Calculated properties

Calculations on a two-dimensional structure of P1 S4 V1 with DFT (LDA) yield a formation energy of -0.60 eV per atom.

Calculations on trigonal Hf1 O6 Si1 Zr1 (P3m1, trigonal) with MACE-MPA-0 (machine-learned potential) yield a formation energy of -2.96 eV per atom.

With DFT-PBEsol, we obtain for hexagonal ordered Sn$_{1.5}$Ge$_{0.5}$C (P6$_{3}$mc, hexagonal) a formation energy of 0.73 eV per atom.

With DFT (LDA), we obtain for tetragonal TlInSe$_{2}$ (I4/mcm, tetragonal) a formation energy of -0.47 eV per atom.